Computed values

According to HSE06 ΔSCF on r²SCAN geometries, B on Si's site next to Ge on Si's site in diamond cubic Si in Fd-3m (charge -1, atom: B with 3 Si at 2.07 Å and 1 Ge at 2.15 Å, part of the defect) (remark: such values missed their lab check, which had only other elements; one k-point can split like atoms by about 0.3 eV) has a B 1s BE shift referenced to the boron-on-silicon defect with charge -1 of 0.07 eV.
At the r²SCAN ΔSCF level, Hᵢ-Si_B in cubic boron nitride (charge 0, atom: B with 4 N at 1.57 to 1.60 Å, 1.6 Å from the defect) (remark: such values missed their lab check, which had only other elements) shows a binding-energy shift of the B 1s photoemission peak from its position in the defect-free material of 0.25 eV, an initial-state B 1s binding-energy shift with respect to the pristine crystal of 0.37 eV and a ΔEB(B 1s) due to final-state effects (vs. the pristine host) of -0.12 eV.
According to r²SCAN ΔSCF on r²SCAN+rVV10 geometries, a B atom (bonded to 3 F, and to O of the surface) of intact adsorbed BF3 on dried amorphous SiO₂ surface with strained, exposed Si and a free OH density of 1.4 nm⁻² (coverage 0.69 per nm²) (remark: not checked against measurements; one small patch, and a learned potential made the glass; the surface is metastable, as it has a lower form; at best metastable, as a reacted form is lower) has a B 1s BE shift from B with 3 bonded F neighbors in BF₃ vapor of -3.28 eV, a B 1s binding-energy shift excluding final-state relaxation, relative to B coordinated to 3 F in gaseous BF₃ of -1.34 eV and a final-state contribution to the B 1s core-level shift relative to B bonded to 3 F in gas-phase BF₃ of -1.94 eV.